At the r2SCAN level, a (11-20)-oriented surface of KZn4P3 in R-3m (film 10.0 angstroms in thickness) shows a conduction band minimum below the vacuum level of 3.27 eV.
According to r2SCAN+D3(BJ)-ATM, a (100)-oriented surface of Cs2SnCl2At2 in I4/mmm (film 13.9 angstroms in thickness) has a conduction band minimum below the vacuum level of 2.78 eV.
According to r2SCAN+rVV10, the (110) surface of LiMgN in F-43m (5.3 Å film) has a conduction band minimum below the vacuum level of 3.01 eV.
At the HSE06 level, a (11-20)-oriented surface of BeCdHgS3 in P3m1 (film 7.8 angstroms in thickness) shows a conduction band minimum below the vacuum level of 3.86 eV.
At the HSE06+D3(BJ) level, a sheet of UNI in P4/nmm (2 layers) (remark: doubtful) shows a conduction band minimum below the vacuum level of 3.80 eV.
According to r2SCAN, a (110)-oriented surface of In2AsSb in I-42d (film 13.4 angstroms in thickness) has a conduction band minimum below the vacuum level of 4.09 eV.
According to PBEsol, a (11-20)-oriented surface of Li4ZnN2 in R-3m (film 5.4 angstroms in thickness) has a conduction band minimum below the vacuum level of 2.81 eV.
According to TM, a (100)-oriented surface of TlSe-type InGaTe2 (film 4.1 angstroms in thickness) has a conduction band minimum below the vacuum level of 4.43 eV.
According to TPSS, a (110)-oriented surface of Mg2STe in I-42d (film 4.3 angstroms in thickness) has a conduction band minimum below the vacuum level of 2.82 eV.
According to r2SCAN, a (001)-oriented surface of Ta4SiSe8 in F-43m (film 10.3 angstroms in thickness) has a conduction band minimum below the vacuum level of 4.17 eV.
According to r2SCAN, a (010)-oriented surface of MnGa2O4 (manganese gallate) in C2/m (film 6.0 angstroms in thickness) (remark: not the ground state) has a conduction band minimum below the vacuum level of 3.63 eV.
According to vdW-DF-cx, a (001)-oriented surface of ScAgSe2 in P212121 (film 13.1 angstroms in thickness) has a conduction band minimum below the vacuum level of 4.88 eV.
According to r2SCAN+rVV10, a (100)-oriented surface of Cd5S4Se in I-4 (film 13.9 angstroms in thickness) has a conduction band minimum below the vacuum level of 4.90 eV.
According to LDA, a 2D sheet of GeSb2Te4 (GST124) in Pbam (layer number N = 1) has a conduction band minimum below the vacuum level of 4.13 eV.
According to HISS, the (100) surface of SnGeO4 in I41md (9.8 Å film) has a conduction band minimum below the vacuum level of 5.56 eV.
At the r2SCAN+D3(BJ) level, a (110)-oriented surface of RbPS3 in Immm (film 10.7 angstroms in thickness) shows a conduction band minimum below the vacuum level of 3.13 eV.
At the HSE06+D3 level, a sheet of Hf3S5Te in P31m (4 layers) (remark: doubtful) shows a conduction band minimum below the vacuum level of 4.83 eV.
According to HSE06, a (0001)-oriented surface of YLuO3 in R-3 (film 14.9 angstroms in thickness) has a conduction band minimum below the vacuum level of 0.87 eV.
According to PBEsol, a (010)-oriented surface of Fe2Nb2O7 in C2/m (film 12.1 angstroms in thickness) has a conduction band minimum below the vacuum level of 4.69 eV.
When LiI (Fm-3m) is measured, the electron affinity is 1.4 eV. At the r2SCAN level, a (110)-oriented surface of rocksalt lithium iodide (film 4.2 angstroms in thickness) shows a conduction band minimum below the vacuum level of 1.76 eV.
At the HSE06+D3 level, a sheet of InGeTe3 in R-3 (2 layers) shows a conduction band minimum below the vacuum level of 4.22 eV.
According to r2SCAN, a (11-20)-oriented surface of CsAuF6 (cesium hexafluoroaurate) in R-3m (film 8.1 angstroms in thickness) has a conduction band minimum below the vacuum level of 6.30 eV.
At the HSE06 level, a (010)-oriented surface of RbKC2 in Pnma (film 14.3 angstroms in thickness) shows a conduction band minimum below the vacuum level of 0.68 eV.
At the vdW-DF-cx level, a (100)-oriented surface of AgZn2AlSe4 in I-42m (film 8.6 angstroms in thickness) shows a conduction band minimum below the vacuum level of 4.38 eV.
At the PBEsol level, the (010) surface of Ag2SnSe3 in Imm2 (12.6 Å film) shows a conduction band minimum below the vacuum level of 4.91 eV.
According to SCAN+rVV10, a (010)-oriented surface of Ga5PAs3Sb in Imm2 (film 8.1 angstroms in thickness) has a conduction band minimum below the vacuum level of 4.00 eV.
At the HSE12s level, the (010) surface of K2HSBr in P21/m (14.4 Å film) shows a conduction band minimum below the vacuum level of 1.51 eV.
According to HSE06, a (11-20)-oriented surface of InSnI3 in R-3 (film 8.0 angstroms in thickness) has a conduction band minimum below the vacuum level of 3.27 eV.
According to HSE06, a (10-10)-oriented surface of InSbSe2 in R-3m (film 7.2 angstroms in thickness) has a conduction band minimum below the vacuum level of 4.04 eV.
At the HSEsol level, a (100)-oriented surface of In3P2As in C2 (film 12.6 angstroms in thickness) shows a conduction band minimum below the vacuum level of 3.85 eV.
Experiment gives Al2O3 (amorphous) an electron affinity of 3 eV. At the TASK level, the (001) surface of Al2O3 in P21/c (7.5 Å film) shows a conduction band minimum below the vacuum level of 2.09 eV.
At the OFR2 level, a (001)-oriented surface of La2Se3 (lanthanum(III) selenide) in P21/m (film 8.4 angstroms in thickness) shows a conduction band minimum below the vacuum level of 2.72 eV.